| formula | symmetry | system | theory | remark | result |
|---|---|---|---|---|---|
| Au7Al3 | C2/m | - | EAM (force field) | doubtful: it relaxed to a cell whose proportions differ from the given one's by over 8%; without LO-TO splitting | ω_max(Γ) 230 cm^-1 |
| orthorhombic HfNb₃CN₂ | Imm2 | - | PET-OMAD-S (machine-learned potential) | - | V/N 12.2 Å³ per atom |
| triclinic C₂₂H₁₈O₂ | P1̄ | pressure: 4 GPa | r2SCAN+D3(BJ) | doubtful: the cell isn't fully relaxed | average electron effective mass 4.02 m₀ |
| ZnSnBr6 | R-3 | - | GGA-PBEsol | - | bulk modulus K 25 GPa |